First-principles data

## NiTiZr2 in P4mm
HSEsol results
density of states within about 0.2 eV of the Fermi level: 0.827 states/eV per atom
mean Fermi velocity: 3.138 10⁵ m/s

## Al7Ru2 in P-31m
AM05 results
remark: doubtful
density of states within about 0.2 eV of the Fermi level: 0.555 states/eV per atom

## dibarium nitride (Ba2N) in P4/nmm, on the lattice of Ba2O
HSE06 hybrid DFT results
density of states within about 0.2 eV of the Fermi level: 0.416 states/eV per atom

## Nb2Ta2Hf in C2/m
mBEEF results
density of states within about 0.2 eV of the Fermi level: 1.418 states/eV per atom